Calculated properties

Formula; Symmetry; Case; Method; Remark; Result
cubic Sr(NO3)2; No. 205; point defect S_O, in equilibrium with the phases into which the crystal would decompose; r2SCAN with HSE06 band edges; further charges may be stable; "E_form at the VBM (q = +2) 6.58 eV; E_form at the VBM (q = +1) 7.81 eV; E_form at the VBM (q = 0) 9.01 eV"
monoclinic Bi2Se3; No. 12; point defect N_Se, site 4i at 0.17 0 0.14, in the growth that favours it most; r2SCAN+rVV10 with HSE06 band edges; -; defect formation enthalpy with the Fermi energy at midgap 3.05 eV
hexagonal CuAuGa2O4; No. 187; point defect Ga_Cu, in the growth that favours it most; r2SCAN with HSE06 band edges; further charges may be stable; "E_form at the VBM (q = +2) 2.42 eV; E_form at the VBM (q = +1) 2.56 eV; E_form at the VBM (q = 0) 3.29 eV"
triclinic HfTiO4; No. 2; point defect V_Ti; HSE06 hybrid DFT; -; "(2−/4−) defect level above the top of the valence band 2.27 eV; (2−/4−) defect level below the bottom of the conduction band 2.68 eV"
Rb6Si10O23; Amm2; neutral Si vacancy, site 8f at 0.19 0.2 0.97, Si-rich; r2SCAN meta-GGA; -; change in net magnetic moment 0.0 μB
zincite (ZnO); -; (N_O + Li_i) complex; HSE06 hybrid DFT; "N_O–Li_i(+4) may not be converged; shallow levels aren't counted"; highest stable charge state 4 e
monoclinic HfO2; -; point defect Nb_Hf; HSE06 hybrid DFT; -; "(+/0) defect level above the top of the valence band 3.52 eV; donor ionization energy (+/0) 2.19 eV; acceptor ionization energy (0/−) 4.28 eV; (0/−) defect level below the bottom of the conduction band 1.44 eV"
Th2Ag; I4/mcm; (101) surface, ending in Th over Ag; r2SCAN meta-GGA; -; vertical relaxation of surface thorium (negative towards the centre of the slab) -0.21 Å
tetragonal tungsten bronze Ba3Ta5O15(100) surface; -; TaO (out of TaO2) termination above O (out of TaO2), Ba, O, O, TaO, O, O, BaTaO, O, O, TaO, O, O, Ba and TaO2; r2SCAN meta-GGA; -; vacuum work function 3.30 eV
YWC2; Pnma; (100) surface, ending in C over C and YW; r2SCAN meta-GGA; -; vertical relaxation of surface carbon (negative towards the centre of the slab) -1.72 Å
orthorhombic BaSi2; -; point defect H_i, in the growth that favours it most; r2SCAN with HSE06 band edges; further charges may be stable; defect formation enthalpy with the Fermi energy at midgap 1.16 eV
hexagonal MnNb4S8(0001) surface; No. 194; a half-occupied layer of Mn termination above 4 S; r2SCAN meta-GGA; -; Mn magnetic moment (topmost sites, within atomic spheres) 4.00 μB